Simulation summary

Ge (Fd-3m), substitutional Al solute on the Ge site at a coherent (111) twin boundary, charge -1 by r2SCAN (VASP) (remark: not checked against measurements) → segregation energy at the site closest to the fault plane (negative = bound) 0.006 eV, minimum segregation energy among sites near the fault, negative if attractive -0.002 eV